First-principles data

Formula; Space group; Case; Theory; Remark; Result; observed
HfZrVN3; P3m1; Ti substituting for Zr, 1 in 4; vdW-DF-cx; doubtful: the cells may differ in a second way, such as a distortion that only some of them made, so their differences needn't come from the stated change; density of states within about 0.4 eV of the Fermi energy 0.442 states/eV per atom; -
β-cristobalite SiO2; I-42d; (110) surface, 8.9 Å film; PBE+D4; -; surface energy γ 2.08 J/m2; SiO2 (amorphous): mean surface energy = 0.27 J/m² (surface enthalpy)